{"formula": "Ba2N", "sg": "R-3m, rhombohedral", "case": "(11-20) surface plane, film thickness 6.0 Å", "xc": "PBEsol", "mean density of states in a window of roughly ±0.2 eV centred on E_F [states/eV per atom]": 0.539}
{"formula": "CSi3", "sg": "P3m1", "case": "(11-20) surface, 5.1 Å film", "xc": "PBEsol", "mean density of states in a window of roughly ±0.2 eV centred on E_F [states/eV per atom]": 0.472}
{"formula": "TaInPI", "sg": "P3m1", "case": "sheet, 3 layers", "xc": "LDA", "mean density of states in a window of roughly ±0.2 eV centred on E_F [states/eV per atom]": 0.575}
{"formula": "MnP-type NiSi", "sg": "Pnma, orthorhombic", "case": "(100) surface plane, film thickness 5.1 Å", "xc": "PBEsol", "mean density of states in a window of roughly ±0.2 eV centred on E_F [states/eV per atom]": 0.728}